Crystal; Symmetry; Case; Method; Remark; Result
Si7C9; Pmm2; at 0.5 GPa; r²SCAN+rVV10; -; density of states N(E) averaged over approximately EF ± 0.4 eV 0.051 states/eV per atom
ordered Zr0.25Hf0.75Si; Cmc21; -; r2SCAN; -; density of states N(E) averaged over approximately EF ± 0.4 eV 0.260 states/eV per atom
RuZrMo4N6; P3m1; on the lattice of HfZrMo4N6; PBE; -; density of states N(E) averaged over approximately EF ± 0.4 eV 0.569 states/eV per atom
Nb4CP3; P3m1; -; PW91; -; density of states N(E) averaged over approximately EF ± 0.4 eV 0.493 states/eV per atom
IrTe2; Pa-3; -; PBE+D3(BJ); -; density of states N(E) averaged over approximately EF ± 0.4 eV 0.654 states/eV per atom
Cd7SnS4Se4; Cmmm; -; PBE; -; density of states N(E) averaged over approximately EF ± 0.4 eV 0.104 states/eV per atom
WReS2Se2; P3m1; -; PBE+D3(BJ); -; density of states N(E) averaged over approximately EF ± 0.4 eV 0.405 states/eV per atom
Au3Cu3Sn5Bi; P3m1; +2.4% biaxial strain in the (0001) plane; PBEsol; -; "density of states N(E) averaged over approximately EF ± 0.4 eV 0.377 states/eV per atom; E(ε) − E(0) 11.07 meV/atom; average in-plane stress (σxx + σyy)/2 (tensile > 0) 3.566 GPa"
Zr4V4W3Re; C2/m; +2% uniaxial strain along [100]; PBE; doubtful; density of states N(E) averaged over approximately EF ± 0.4 eV 0.967 states/eV per atom
Fe3CoPdNi7; Pmm2; +0.75% biaxial strain in the (001) plane; PBEsol; -; "density of states N(E) averaged over approximately EF ± 0.4 eV 0.836 states/eV per atom; spin polarization near the Fermi level -56.52 %; maximum site-projected spin moment 2.930 μB; E(ε) − E(0) 0.967 meV/atom; average in-plane stress (σxx + σyy)/2 (tensile > 0) 1.978 GPa"
TaNbCN; Cm; -3.6% uniaxial strain along [010]; LAK; -; "density of states N(E) averaged over approximately EF ± 0.4 eV 0.376 states/eV per atom; E(ε) − E(0) 23.34 meV/atom; axial stress under uniaxial loading (tensile positive) -19.45 GPa"
Y2HgP2Br2; R3m; -; r2SCAN; doubtful; density of states N(E) averaged over approximately EF ± 0.4 eV 0.112 states/eV per atom
Hf8Al2C3N3; P-3m1; -; PW91; -; density of states N(E) averaged over approximately EF ± 0.4 eV 0.336 states/eV per atom
NbW3S7Se; Pm; -2% biaxial strain in the (001) plane; r²SCAN+rVV10; doubtful: the average over energy may be far from the value at the Fermi level itself, and can even change the other way; density of states N(E) averaged over approximately EF ± 0.4 eV 0.230 states/eV per atom
Al3Ga3N4As2; P3m1; -; r2SCAN; -; density of states N(E) averaged over approximately EF ± 0.4 eV 0.113 states/eV per atom
In3Cu5O4; C2/m; at 5 GPa; PBE; -; density of states N(E) averaged over approximately EF ± 0.4 eV 0.144 states/eV per atom
NbW2MoS8; Pmm2; +3% biaxial strain in the (010) plane; r2SCAN; -; density of states N(E) averaged over approximately EF ± 0.4 eV 0.210 states/eV per atom
Co4NiGe10; I4/mmm; on the lattice of Co4NiSi10; PBEsol; -; density of states N(E) averaged over approximately EF ± 0.4 eV 0.298 states/eV per atom
ordered W0.5Mo0.5O3; Pmma; Pmma order with 33% unlike pairs; PBEsol; doubtful; density of states N(E) averaged over approximately EF ± 0.4 eV 0.050 states/eV per atom
TiTaNbC3; P3m1; -; PBEsol; -; density of states N(E) averaged over approximately EF ± 0.4 eV 0.317 states/eV per atom
LuScMn4O8; C2/m; -; r2SCAN; not the ground state; "density of states N(E) averaged over approximately EF ± 0.4 eV 0.231 states/eV per atom; spin polarization near the Fermi level 99.96 %; maximum site-projected spin moment 3.675 μB"
Hf6C5; C2/m; -; SCAN; -; density of states N(E) averaged over approximately EF ± 0.4 eV 0.210 states/eV per atom
Co3Pt2Si10; I4/mmm; -0.5% biaxial strain in the (100) plane; TPSS; -; density of states N(E) averaged over approximately EF ± 0.4 eV 0.229 states/eV per atom
MnFePtNi9; P4mm; +3.6% shear strain between [110] and [001]; PBEsol; -; "density of states N(E) averaged over approximately EF ± 0.4 eV 1.144 states/eV per atom; spin polarization near the Fermi level -41.53 %; maximum site-projected spin moment 3.242 μB"